- FeIrSi in Pnma: r2SCAN meta-GGA bulk modulus 203 GPa
- Ti2TaN3 in C2/m: r2SCAN meta-GGA bulk modulus 310 GPa
- LuPa3N4 in R-3m: r2SCAN meta-GGA bulk modulus 216 GPa
- BaBi2O6 in P-31m: r2SCAN meta-GGA bulk modulus 77 GPa
- CdGe11Se12 in Pmc21: r²SCAN+rVV10 bulk modulus 28 GPa
- Yb2LuNbO6 in P21/c: r2SCAN meta-GGA bulk modulus 168 GPa
- Sc2BeAs in Pmmn: DFT (PBEsol) bulk modulus 79 GPa
- Zr2V2O in Fd-3m: DFT (PBEsol) bulk modulus 173 GPa
- Ca3BiI3 in I4132: r²SCAN+rVV10 bulk modulus 22 GPa
- Li2LaGdNb20O32 in P1: r2SCAN meta-GGA bulk modulus 129 GPa
- Tl22Cu8ScMoBr48 in P-1: r²SCAN+U+rVV10 bulk modulus 31 GPa
- Ti5O2 in C2/c: r2SCAN meta-GGA bulk modulus 177 GPa
- Zr7Ni8Sb8 in F-43m: r2SCAN meta-GGA bulk modulus 125 GPa
- Zn7BeTeSe7 in P3m1: r2SCAN meta-GGA bulk modulus 64 GPa
- AgBiO2 in R-3m: r2SCAN meta-GGA bulk modulus 99 GPa
- NiV2O6 in C2/m: r²SCAN+U+rVV10 bulk modulus 103 GPa
- VOs in Pm-3m: r2SCAN meta-GGA bulk modulus 296 GPa
- LiBeGa4As5 in I-4: r2SCAN meta-GGA bulk modulus 70 GPa
- NaCrF6 in P42/mcm: r²SCAN+U+rVV10 bulk modulus 37 GPa
- Gd7Cu16TaO32 in P1: r²SCAN+U bulk modulus 148 GPa
- double perovskite Mn2CrSbO6: r²SCAN+U bulk modulus 194 GPa
- NaAlGeSe4 in I-4: r²SCAN+rVV10 bulk modulus 25 GPa
- K3InSb2 in P21/c: r²SCAN+rVV10 bulk modulus 22 GPa
- Sr2NiBON in P4/nmm: r²SCAN+rVV10 bulk modulus 111 GPa